Q: What does r²SCAN with semicore states give for a Ga atom (bonded to 4 O at 1.79 to 1.96 Å) in amorphous InGaZnO4 (quenched structure 4, no defects) (remark: such values missed their lab check; a learned potential made the glass)?
A: The ⁷¹Ga quadrupolar coupling constant C_Q is 28.1 MHz.

Q: What does ωB97M-V//ωB97X-D3(BJ) give for the gas-phase dissociation ZrCpCl3⁺ → ZrCpCl2 + Cl⁺ (remark: not checked against measurements)?
A: The reaction energy for dissociation at 0 K is 8.37 eV.

Task: estimate the B2GP-PLYP-D3(BJ)//ωB97X-D3(BJ) result for the gas-phase dissociative electron attachment e⁻ + CH2=CMeCOOMe → CH3C(CH2)CO⁻ + OCH3 (parent molecule: methyl methacrylate) (remark: not checked against measurements; a ground state's spin is unsure).
Answer: thermochemical threshold E_th(0 K) 3.76 eV

Task: estimate the rev-vdW-DF2 result for SiH3SiH2 adsorbate on Ni-terminated δ-Ni2Si(100) (lattice axes b < a < c) (remark: a bond is so stretched that an adsorbate may be little more than its pieces).
Answer: smallest bond length between Si of the adsorbate and Ni of the surface 2.21 Å, shortest adsorbate-surface Si-Si bond length 2.92 Å, smallest bond length between H of the adsorbate and Ni of the surface 1.59 Å and maximum Si-H bond length within the adsorbate 1.70 Å

Task: estimate the GGA-PBEsol result for vacancy-mediated silicon diffusion on the aluminum sublattice in aluminium (Al) (path: the lowest for long-range travel) (remark: a rival form or path lies close; this method missed its lab check).
Answer: migration energy E_m at ΔV/V_0 = -1.5% (hydrostatic) 0.571 eV, migration energy E_m at ΔV/V_0 = +1.5% (hydrostatic) 0.523 eV, migration energy at -2% biaxial strain in the (111) plane for the most favorable orientation 0.551 eV, migration energy at +2% biaxial strain in the (111) plane for the most favorable orientation 0.486 eV, migration energy at -1% strain under uniaxial stress along [100], most favorable orientation 0.541 eV and migration energy at +1% strain under uniaxial stress along [100], most favorable orientation 0.513 eV

Task: estimate the binary-encounter-Bethe (BEB) theory on Hartree-Fock orbitals with an ωB97M-V threshold result for gaseous SnMe2(CF3) (name: dimethyl(trifluoromethyl)tin) (remark: not checked against measurements).
Answer: total electron ionization (EI) cross-section maximum 13.4 Å² and electron energy at the ionization cross section maximum 84 eV

Task: estimate the HSE result for LiRhGa2 in Fm-3m, #225 (remark: not checked against measurements).
Answer: Sharvin conductance per unit area through the (001) plane 0.926 ×10¹⁵ S/m², Sharvin conductance per unit area through the (110) plane 0.889 ×10¹⁵ S/m², Sharvin conductance per unit area through the (111) plane 0.925 ×10¹⁵ S/m² and mean ballistic G/A, averaged over all planes 0.913 ×10¹⁵ S/m²

Q: What does optB86b-vdW give for 1L-GaSe on polar 1L-Ga2Se3 (α-In2Se3 type) (1×1 GaSe overlayer on the sixfold side of a 1×1 polar layer strained to match it, polarization directed away from the overlayer) (remark: not checked against measurements)?
A: The valence band edge referenced to the upper vacuum level is -5.799 eV and the energy of the conduction band bottom with the top-side vacuum level set to zero is -4.939 eV.